Compound, Space group, System, Functional, Formation energy [eV per atom], experiment
Nb19Ge5, "P-3, #147", -, r2SCAN, -0.31, -
molybdenum dioxydifluoride, "R3c, #161", -, r2SCAN, -2.40, MoO2F2 (phase not stated): formation enthalpy = -1200 kJ/mol (298 K)
WSc6O12, "R-3, #148", -, r2SCAN, -3.50, formation enthalpy = -6577.2 kJ/mol
Ca2Pd6H, Fm-3m, -, r2SCAN, -0.53, -
Pm3S4, I-43d, no spin, r2SCAN+rVV10, -2.39, -
MgSi12C12, P-6m2, -, r2SCAN, -0.25, -
ReMoB4, "P-6m2, #187", -, r2SCAN, -0.40, -
Zn2HgTe3, "Cc, #9", -, HSE06, -0.50, -
ZnP2O6, Cc, -, HSE06, -2.15, "ZnP2O6 (phase not stated): formation enthalpy = -497.9 kcal/mol (single crystal, 298.15 K)"
Hf2Si3, "Pmmn, #59", -, r2SCAN+rVV10, -0.70, -
Cd2Mg3Sr, "P6/mmm, #191", -, r2SCAN, -0.20, -
Sn2PbPoTe2, "I4/mmm, #139", -, r2SCAN+rVV10, -0.29, -
Sn4PS2Cl, "C2, #5", -, r2SCAN+rVV10, -0.40, -
KAsS2, Cc, -, r2SCAN+rVV10, -0.79, -
ZnN2O2F4, C2/m, -, r2SCAN+rVV10, -1.21, -
NbON, I41md, -, SCAN, -1.91, -